First-principles data

DFT-LDA gives Ba2ZrPbO6 (space group P4/mmm, #123) a mixing energy relative to BaZrO3 and BaPbO3 in the Pm-3m structure of -14.37 meV per atom.